DFT results

MgCd3Te4 in P3m1, uniaxial strain ε = +1% along [11-20] by GGA-PBE => avg. transverse strain εT -0.328 %
paraelectric SbSI, uniaxial strain ε = +1.2% along [010] by HSE06@PBE => calculated minimum direct energy gap 2.417 eV [lab value: unstrained SbSI (paraelectric, Pnma): smallest direct gap = 1.88 eV (along c, 298 K, E parallel to c, absorption edge)]
Mn4GaAlB4 in C2/m, +1.5% biaxial strain in the (010) plane by GGA-PBE => longest Ga–neighbour distance in the first coordination sphere 2.939 angstrom, perpendicular strain ε⊥ along the (010) normal -0.835 %
Cd2SSe in Cm, Cm configuration, 56% heteroatomic pairs by r²SCAN => atomic volume 27.1 Å³ per atom
CoBiSbTe4, freestanding sheet by MS2 => net spin moment 0.15 μB per atom
IrCo4Al7 in Pmmm, -1% (001) biaxial strain by PET-OMat-S (machine-learned potential) => strain energy 3.468 meV atom⁻¹, average in-plane stress (tensile positive) -3.759 GPa
Nb2Mo2O11 in R-3m, in the V2Mo2O11 lattice by LDA => calculated energy band gap 2.16 eV
SnGe3O8 in C2/m by GGA-PBE => hole effective mass (harmonic mean over directions) 1.410 mₑ